DFT results

At the PBEsol level, the (110) Ti2RuRh surface (Fm-3m) (4.3 Å film) shows an electronic density of states near the Fermi level (within about 0.2 eV) of 0.899 states/eV per atom.